Calculated properties

formula; space group; functional; volume-normalised absorption cross-section of a small spherical particle in water over 400–700 nm [μm²/μm³]; volume-normalised absorption cross-section of a small spherical particle in water over 700–1350 nm [μm²/μm³]
intermetallic RhIrBi6; P-1; r2SCAN+rVV10; 12; 3.5
ScPSe3; R-3; r2SCAN+rVV10; 5.0; 12
K2CaInSb2; Ibam; r2SCAN+rVV10; 11; 5.1
intermetallic ZrRhPdCu; F-43m; r²SCAN; 13; 4.9
intermetallic MgCoNiSn; F-43m; r²SCAN; 17; 9.6
LaZnZr2N4 (lanthanum zinc zirconium nitride); Cmcm; r²SCAN; 5.2; 12
Sr4Ga2Bi5; P2/m; r2SCAN+rVV10; 15; 8.6
Ba5SiAt4; I4/m; r2SCAN+rVV10; 21; 14
La2RuIr3P4 (lanthanum ruthenium iridium phosphide); P-4m2; r²SCAN; 13; 6.7
Bi2AsS; R-3m; r2SCAN+rVV10; 6.1; 3.1
intermetallic CaPtGa2Al; Imm2; r²SCAN; 20; 4.8
VNi4Ga; C2/m; r²SCAN; 10; 3.6
intermetallic Pd12In3Bi; P4/mmm; r²SCAN; 14; 3.3
intermetallic ZrCo4Zn8; I4/mmm; r²SCAN; 16; 5.2
La2Cu4Ga3Si (lanthanum copper gallium silicide); P-4m2; r²SCAN; 21; 6.2
HfNbSe4 (hafnium niobium selenide); P2/m; r2SCAN+rVV10; 18; 6.7
La2Cu4AlSn3; P-4m2; r²SCAN; 16; 7.4
Sc5HfZn4; P4/mmm; r²SCAN; 18; 7.6
Au2SnAs (gold tin arsenide); R-3m; r²SCAN; 8.1; 1.8
Sr2CaPt7B2 (strontium calcium platinum boride); R-3m; r²SCAN; 20; 3.8
intermetallic Mg3Pt3Ga2; P6_3/mcm; r²SCAN; 22; 2.8
V6GeSb; Pm-3; r²SCAN; 11; 3.3
Ti2Co3Si2 (titanium cobalt silicide); R3m; r²SCAN; 7.1; 2.2
Y2MgInC; P4/mmm; r²SCAN; 16; 9.2
intermetallic Mn2TaAl; Fm-3m; r²SCAN; 13; 5.8
intermetallic V4FeRu; P4/mmm; r²SCAN; 8.2; 3.6
intermetallic Sr3Ag4Zn4; Immm; r²SCAN; 27; 3.9
Mg3MoPd12; P4/mmm; r²SCAN; 13; 3.6
Sc4CPSe2; P2/m; r²SCAN; 11; 6.8
Sn2Se2S; Cmc2_1; r2SCAN+rVV10; 9.4; 5.3
intermetallic RbNa6Hg4; P-6m2; r²SCAN; 70; 5.0
CaFe2Si2 (calcium iron silicide); I4/mmm; r²SCAN; 16; 5.2